Within r2SCAN+rVV10, XeF2 adsorbate on non-crystalline SiO2 with an areal density of 4.1 Si-CH3 groups per nm² (coverage 0.69 × 10¹⁴ cm⁻², molecular state) (remark: one small patch, and a learned potential made the glass; at best metastable, as a reacted form is lower in r2SCAN+rVV10) is found to have a Q_Bader(adsorbate), net of -0.02 e and a vacuum level shift upon adsorption of 0.08 eV.
Within rev-vdW-DF2, Mo(CH2CHCH2)(CO)2/Mo(321) is found to have an adsorbate net charge from Bader charge analysis of -2.82 e, a ΔΦ (after minus before adsorption) at one adsorbate per 1.11 nm² of -0.15 eV and a maximum harmonic vibrational wavenumber of the adsorbate of 3062 cm-1.
Within r2SCAN+rVV10, NH2 precursor or reactant on an unpassivated monoclinic HfO2(001) surface (coverage 0.95 × 10¹⁴ cm⁻², molecular state) (remark: the surface is metastable, as it has a lower form) is found to have a Q_Bader(adsorbate), net of -0.33 e, a vacuum level shift upon adsorption of -0.42 eV and an absolute value of the Hirshfeld magnetic moment on the adsorbate of 0.39 μ_B.
benzene adsorbed on Si(100)-(2×1), with one H on each dimer atom (coverage 0.85 per nm², intact) was studied in r2SCAN+rVV10, where its Q_Bader(adsorbate), net equals 0.01 e and its vacuum level shift upon adsorption equals -0.07 eV.
MeCHO adsorbed on amorphous Al2O3 with 7.2 OH per nm² (coverage 0.90 × 10¹⁴ cm⁻², molecular state) was studied in r2SCAN+rVV10 (remark: one small patch, and a learned potential made the glass; the surface is metastable, as it has a lower form; at best metastable, as a reacted form is lower in r2SCAN+rVV10), where its Q_Bader(adsorbate), net equals 0.00 e and its vacuum level shift upon adsorption equals -0.80 eV.
SiF3/W(110) was studied in rev-vdW-DF2, where its adsorbate net charge from Bader charge analysis equals -0.57 e, its ΔΦ (after minus before adsorption) at one adsorbate per 1.14 nm² equals 0.33 eV and its maximum harmonic vibrational wavenumber of the adsorbate equals 865 cm-1.
Within rev-vdW-DF2, atomic Ru adsorbed on Ru(0001) precovered with 7.9 SiF per nm² (lateral cell area: 1.02 nm²) (remark: the layer has a lower arrangement that the search missed; the search may have missed a lower arrangement of the layer) is found to have an adsorbate net charge from Bader charge analysis of -0.45 e, an adsorption-induced work function shift Δφ of 0.17 eV and a maximum harmonic vibrational wavenumber of the adsorbate of 224 cm-1.
octafluorocyclobutane adsorbed on amorphous Si3N4 with 4.3 NH2 and 4.3 NH per nm² (coverage 0.86 × 10¹⁴ cm⁻², molecular state) was studied in r2SCAN+rVV10 (remark: one small patch, and a learned potential made the glass; the surface is metastable, as it has a lower form), where its Q_Bader(adsorbate), net equals -0.06 e and its vacuum level shift upon adsorption equals 0.23 eV.